DFT results

Within harmonic transition-state theory on RPBE//rev-vdW-DF2, Cp ligand loss from Al(N(CH3)2)2(Cp)* to give Al(N(CH3)2)2* and adsorbed Cp on the Al/Ir-terminated (110) surface of IrAl (remark: an adsorbate's ring lies on the surface, and has nearly left its metal; the barrier may be too low, as DFT didn't follow the whole path) is found to have a log10(k_f/s⁻¹) at 200 °C of 8.9, a log10(k_f/s⁻¹) at 300 °C of 9.7 and a log10(k_f/s⁻¹) at 400 °C of 10.3.
An H atom (neighbours Ga at 1.67 Å (which has 4 O), Zn at 1.86 Å (4 O); nearest O at 2.43 and 2.50 Å) at an O vacancy holding one H (charge 0; as H on metal; the missing O was bonded to 2 Ga and 2 Zn; nearest metals Ga at 1.8 Å, Ga at 2.0 Å, Zn at 2.1 Å, Zn at 2.7 Å and Zn at 2.8 Å) in amorphous Ga-Zn oxide (Ga:Zn = 2:1) was studied in LAK on r2SCAN geometries (remark: a learned potential made the glass; this form is never the stable one in HSE06), where its local s spin magnetization inside the PAW sphere equals 0.040 electrons.
As in an interstitial position in wurtzite BeO (charge state +3, free-carrier scattering neglected, defect concentration 1 × 10²⁰ cm⁻³) was studied in PBEsol (partly with r2SCAN force constants) + T-matrix and Boltzmann transport (remark: the same calculation in r2SCAN missed its lab check on dopants that give free carriers; the defect's scattering is probably a little low), where its 300 K lattice thermal conductivity k_⊥c equals 95.4 W/m·K and its c-axis lattice thermal conductivity κ_L at 300 K equals 99.8 W/m·K.
The recoil ejection of Hf from the surface of bare a-HfO2 modified by 2:1 Br-for-O replacement (0.8/nm²) (Hf launched straight out along the surface normal, E_recoil = 19.2 eV, 5×Hf-O + 1×Hf-Br bonds, 1.65 Å under the highest atom, A = 1.19 nm², T = 0 K, one run) was studied in r2SCAN molecular dynamics (remark: a learned potential made the glass), where its polar ejection angle θ of HfBrO2 at the moment of escape equals 18 degrees, its lateral kinetic energy of HfBrO2 as it clears the surface equals 0.23 eV, its kinetic energy of the HfBrO2 group about its centre of mass as it comes free equals 0.95 eV, its kinetic energy of the substrate when the HfBrO2 group clears the surface equals 1.29 eV and its maximum atomic displacement in the slab as the HfBrO2 clears the surface equals 0.87 Å.
Within r2SCAN ΔSCF, an In atom (with a share of the trapped electrons; neighbours O at 2.08, 2.28, 2.34 and 2.40 Å; nearest metal Ga at 2.79 Å; 4.92 Å from the defect) at interstitial H (charge -1; as a hydroxyl; nearest metals Ga at 2.3 Å, Ga at 2.6 Å, Zn at 2.6 Å, Ga at 2.7 Å and In at 2.9 Å) in amorphous In-Ga-Zn oxide (In:Ga:Zn = 3:2:1) (remark: not checked against measurements; a learned potential made the glass; it may ionize in a larger cell; metals trap two of the electrons, and in HSE06 such forms are almost never as stable as charge +1; without the cell's charged background, about 0.2 eV higher per unit of positive charge) is found to have an In 3d core-level binding energy shift relative to the In average in the defect-free film of -0.41 eV.
Within r²SCAN, a Fe atom occupying a Ti lattice site in rutile TiO2 (spin magnetic moments of 5 and 4 μB in charge states -1 and -2, respectively) (remark: depends on the cell's size; such values missed their lab check) is found to have a lattice relaxation energy in charge state -1, starting from the relaxed structure of charge state -2 of 0.62 eV, a Huang–Rhys factor in charge state -1, starting from the geometry of charge state -2 of 11, an effective vibrational energy ħΩ of the charge -1 state along the -1/-2 configuration coordinate of 45 meV and an effective vibrational energy ħΩ of the charge -2 state along the -1/-2 configuration coordinate of 38 meV.
Within GGA-PBEsol, perovskite BaZrO3 with 1 Sc for Zr and 1 interstitial H in 8 formula units (lowest arrangement found, stress-free, space group Pm, pseudocubic axes a ≤ b ≤ c) (remark: not checked against measurements; includes local shifts around the defects) is found to have a mean polar displacement Δ_Zr along a of 0.002 Å, an average polar displacement of Zr along b of 0.021 Å, an average polar displacement of Zr along c of 0.000 Å and a formal-charge ionic polarization of 0.7 μC cm⁻².
a-GaSnO_x (Ga:Sn = 1:1) was studied in HSE (remark: a learned potential made the glass; not checked against measurements), where its Ga character of the lowest unoccupied state equals 15 %, its Sn character of the lowest unoccupied state equals 30 % and its O character of the lowest unoccupied state equals 55 %.
Within rev-vdW-DF2, the reaction Ru(MeCp)2* → Ru(cyclo[C(CH2)CHCHCHCH])(MeCp)* + H* on Ru(0001) precovered with 7.5 O per nm² (slab area 1.59 × 10⁻¹⁴ cm² per cell) (remark: the barrier may be too high, as the path starts above the reactants' lowest state) is found to have a d_TS(C-H), breaking bond of 1.48 Å, a transition-state imaginary-mode wavenumber with immobile slab atoms, sign dropped of 882 cm⁻¹, a q_ads(TS), net Bader charge of 0.15 e and a zero-point energy correction to the forward activation energy of -0.12 eV.
Within LDA on r2SCAN+rVV10 geometries, a polar Pca2_1 Hf0.5Zr0.5O2(001) slab between the Ta faces of two TaN(111) electrodes shorted together (8 cation planes thick, ordered alloy, rock-salt TaN strained to fit the film, abrupt single-domain model, polarization counted from cubic fluorite, with 1 O removed for each outermost cation at its top interface, at the bottom electrode) (remark: the same calculation in r2SCAN+rVV10 missed its lab check; an electrode reconstructed; includes any change in the interface's bonding) is found to have a switching-induced shift of the electron injection barrier (P away from minus toward the electrode) of -0.84 eV.
C on N's site next to a vacancy of N in Si2N2O (Cmc21) (charge +2, atom: Si with 1 O at 1.60 Å, 1 N at 1.68 Å and 1 C at 1.70 Å, 1.7 Å from the defect) was studied in PBEsol ΔSCF on r2SCAN geometries (remark: such values missed their lab check; the frozen core may make Si's shifts 10 to 20% too large), where its Si 2p core-level shift relative to the perfect crystal equals 0.61 eV.
An In atom (bonded to 5 O and 1 H; to 6 O without the defect; 2.07 Å from the defect) at an O vacancy holding one H (charge -1; as H on metal; the missing O was bonded to 2 In and 2 Zn; nearest metals Zn at 1.9 Å, In at 1.9 Å, Zn at 2.1 Å, In at 2.4 Å and Zn at 2.7 Å) in a-In-Zn-O (cation ratio In:Zn = 1:3) was studied in LAK on r2SCAN geometries (remark: such values missed their lab check, which had only other elements; a learned potential made the glass; it may ionize in a larger cell; metals trap two of the electrons, and in HSE06 such forms are almost never as stable as charge +1), where its indium-115 quadrupolar coupling C_Q equals 150 MHz.
Within r²SCAN, the (001) surface of SiO2 (P4_12_12, No. 92) (α-cristobalite structure, 20.7 Å slab, relaxed in the 1×1 cell, cut between atomic planes 0.79 Å apart, with O outermost on both sides) (remark: may depend on the slab's thickness; the slab may have begun to change phase, so it may depend on the thickness; on a k-mesh that may miss the band edges) is found to have a calculated band gap E_g of the slab (surface states included) of 4.55 eV.
the reaction Ir(CH2CHCHCH2)(Cp)* → Ir(Cp)* + CH2CHCHCH2* on Ir(211) precovered with 5.5 H per nm² (1.82 nm² cell) was studied in harmonic transition-state theory on r2SCAN+rVV10//rev-vdW-DF2 (remark: the same calculation in rev-vdW-DF2 missed its lab check on clean surfaces' barriers; may be too fast, as any rise to the separated fragments isn't counted), where its log10(k_f/s⁻¹) at 200 °C equals 12.1, its log10(k_f/s⁻¹) at 300 °C equals 12.3, its log10(k_f/s⁻¹) at 400 °C equals 12.4 and its log10 of the reactive sticking coefficient at 300 °C, neglecting site blocking by the layer equals 0.0.
a freestanding (001)-oriented antipolar Pbca Hf0.5Zr0.5O2 thin film with a thickness of 6 cation layers (indexed on a 10.0 × 5.2 × 5.1 Å cell, Hf and Zr in alternate planes, bare, doped with 1 La for Hf and 1 interstitial H per 53 Å² cell, dopants in the second cation layer) was studied in r2SCAN+rVV10 (remark: not checked against measurements), where its energy to dissolve hexagonal La2O3 along with H2O in the host and precipitate monoclinic HfO2 equals -0.694 eV per La and its vacuum-level offset of the doped film minus that of the undoped film (dopant-side face relative to the opposite face) equals -0.05 eV.
An In atom (bonded to 6 O; to 5 O without the defect; 2.82 Å from the defect) at an O vacancy (charge 0; the missing O was bonded to 2 In and 2 Ga; nearest metals Ga at 1.6 Å, Ga at 1.7 Å, In at 2.6 Å, In at 2.8 Å and Ga at 3.4 Å) in a-In-Ga-O (cation ratio In:Ga = 2:1) was studied in HSE06 on r2SCAN geometries (remark: such values missed their lab check, which had only other elements; a learned potential made the glass; includes a lasting rearrangement of the glass), where its indium-115 quadrupolar coupling C_Q equals -228 MHz.